Computed values

Crystal  Symmetry  Case  Method  Remark  Electron affinity [eV]
MoSSe  P63mc  sheet, 2 layers  LDA  doubtful  5.17
AgP2BiSe6  -  freestanding sheet  HSE06  doubtful  3.99
Zn2SSe(11-20) slab  R3m  3.9 Å film  GGA-PBEsol  -  3.30
Sc2TiSiO7(010) slab  Cm  4.3 Å film  WC  -  2.12